With r²SCAN+rVV10//rev-vdW-DF2, we obtain for the reaction Rh(CH2CHCH2)(CO)2* → Rh(CH2CHCH2)(CO)* + CO* on Al/Rh-terminated RhAl(110) precovered with 4.0 Al(CH3) per nm² (1.01 nm² cell) (remark: the same calculation in rev-vdW-DF2 missed its lab check on clean surfaces' barriers) an activation energy of the reverse reaction from the separately adsorbed products of 0.94 eV, a transition-state energy referenced to the vapor-phase reactant of -2.80 eV and a change in transition-state energy from the clean surface, with both energies relative to the gas of 0.25 eV.

With r²SCAN on HSE06 geometries, we obtain for a complex of a substitutional Zn impurity at the Sn site and a substitutional Zn impurity at the Sn site in rutile SnO₂ (space group P4₂/mnm, #136) (charge -3, spin 1/2, about Cs symmetry, nucleus: Zn with 6 O at 2.01 to 2.15 Å, part of the defect, 2.15 Å from the atom with the most spin) (remark: the isotropic part lacks core polarization) an isotropic hyperfine coupling constant of ⁶⁷Zn of -9.31 MHz and a ⁶⁷Zn anisotropic hyperfine constant b (A∥ = a + 2b) of -0.58 MHz.